DFT results

According to DFT-r2SCAN, the coincidence interface of Cu(111) with β-Si3N4(0001) (9:1 coincidence cell, rotation angle 0°, Si3N4 strained by -0.3% and -0.3%) (remark: an idealized interface) has a nearest-neighbor Cu-N distance across the interface of 2.00 Å and a nearest-neighbor Cu-Si distance across the interface of 2.43 Å.